Computed values

harmonic transition-state theory on r2SCAN+rVV10//rev-vdW-DF2 run on MoI₄* + SiI₃* → MoI₃* + SiI₄* on Si-terminated h-MoSi₂(10-11) (remark: the same calculation in rev-vdW-DF2 missed its lab check on barriers; the surface itself rearranges) finished: log10 of the backward rate constant in s⁻¹ (300 °C, per site at unit coverages) = 5.0
harmonic transition-state theory on r2SCAN+rVV10//rev-vdW-DF2 run on Si₃H₈* → SiH₃SiH₂* + SiH₃* on the (110) face of CsCl-type RuSi, Ru/Si-terminated, with an Si precoverage of 14.4 per nm², in-plane cell area 0.97 nm² (remark: the same calculation in rev-vdW-DF2 missed its lab check on clean surfaces' barriers; the surface itself rearranges) finished: log10 of the backward rate constant in s⁻¹ (300 °C, per site at unit coverages) = -2.0
harmonic transition-state theory on rev-vdW-DF2 run on the reaction O3* → O2* + O* on Ir(111) precovered with 1.2 (EtCp) per nm², 1.61 nm² cell (remark: this method missed its lab check on clean surfaces' barriers; no saddle, as the path falls straight to the products) finished: log10 of the backward rate constant in s⁻¹ (300 °C, per site at unit coverages) = -5.1, log10 of the reaction probability per collision from the gas (300 °C, if the layer doesn't block it) = 0.0
harmonic transition-state theory on optB88-vdW//rev-vdW-DF2 run on *SiH₃CH₃ decomposition to *CH₃ + *SiH₃ over the Si-terminated (10-12) facet of NbSi₂ already covered by 6.5 Br adatoms per nm², in-plane cell area 1.53 nm² (remark: the same calculation in rev-vdW-DF2 missed its lab check on clean surfaces' barriers; the surface itself rearranges; the layer rearranges into a higher form than its reference, and a lower one may exist) finished: log10 of the backward rate constant in s⁻¹ (300 °C, per site at unit coverages) = -0.6, log10 of the reaction probability per collision from the gas (300 °C, if the layer doesn't block it) = -17.8
harmonic transition-state theory on rev-vdW-DF2 run on reaction RhO(MeCp)* → RhO* + (MeCp)* on Rh(100) (remark: this method missed its lab check on barriers) finished: log10 of the backward rate constant in s⁻¹ (300 °C, per site at unit coverages) = 5.3
harmonic transition-state theory on RPBE//rev-vdW-DF2 run on SiHCl₃* → SiHCl₂* + Cl* on the Ni-terminated (100) surface of δ-Ni₂Si (b < a < c setting) with 2.9 CH₂CHCH₂/nm² preadsorbed, in-plane cell area 1.05 nm² (remark: the barrier may be too high, as the path starts above the reactants' lowest state; the layer rearranges into a higher form than its reference, and a lower one may exist) finished: log10 of the backward rate constant in s⁻¹ (300 °C, per site at unit coverages) = 5.4, log10 of the reaction probability per collision from the gas (300 °C, if the layer doesn't block it) = -15.5
harmonic transition-state theory on r2SCAN+rVV10//rev-vdW-DF2 run on reaction MoHCp(CO)3* → MoH(cyclo[CCHCHCHCH])(CO)3* + H* on Mo(110) (remark: the same calculation in rev-vdW-DF2 missed its lab check on barriers; an adsorbate's ring lies on the surface, and has nearly left its metal; a much lower path may exist; it probably has a faster way to split) finished: log10 of the backward rate constant in s⁻¹ (300 °C, per site at unit coverages) = -4.2
harmonic transition-state theory on RPBE//rev-vdW-DF2 run on the reaction CN* → C* + N* on Al/Cu-terminated θ-CuAl2(101) (remark: the surface itself rearranges; the saddle has no imaginary mode on a rigid slab) finished: log10 of the backward rate constant in s⁻¹ (300 °C, per site at unit coverages) = -5.0
harmonic transition-state theory on RPBE//rev-vdW-DF2 run on reaction Ru(Me-amd)2(CO)2* → Ru(Me-amd)(CO)2* + Me-amd* on Ru(10-15) precovered with 17.7 Si per nm², 1.69 nm² cell, Me-amd: N,N'-dimethylacetamidinate (remark: the surface itself rearranges; the layer rearranges into a lower form than its reference; the layer is metastable; DFT didn't follow the whole path) finished: log10 of the backward rate constant in s⁻¹ (300 °C, per site at unit coverages) = -17.3
harmonic transition-state theory on RPBE//rev-vdW-DF2 run on the reaction Si3H8* → SiH3SiH2* + SiH3* on Si/Ti-terminated C54-TiSi2(131) (axes a < b < c) (remark: an adsorbate has partly split; it probably has a faster way to split; only an estimate, as no saddle converged) finished: log10 of the backward rate constant in s⁻¹ (300 °C, per site at unit coverages) = -0.7
harmonic transition-state theory on optB88-vdW//rev-vdW-DF2 run on the reaction Si3H8* → SiH3SiH2SiH2* + H* on Co/Si-terminated CoSi(100) precovered with 1.3 iPr-amd per nm², 1.56 nm² cell, iPr-amd: N,N'-diisopropylacetamidinate (remark: the same calculation in rev-vdW-DF2 missed its lab check on clean surfaces' barriers; no saddle, as the path falls straight to the products) finished: log10 of the backward rate constant in s⁻¹ (300 °C, per site at unit coverages) = 11.9, log10 of the reaction probability per collision from the gas (300 °C, if the layer doesn't block it) = 0.0
harmonic transition-state theory on r2SCAN+rVV10//rev-vdW-DF2 run on the reaction ZrCl* + H* → Zr* + HCl* on Al-terminated D023-ZrAl3(110) (remark: the same calculation in rev-vdW-DF2 missed its lab check on barriers; no saddle was found on the path) finished: log10 of the backward rate constant in s⁻¹ (300 °C, per site at unit coverages) = 13.1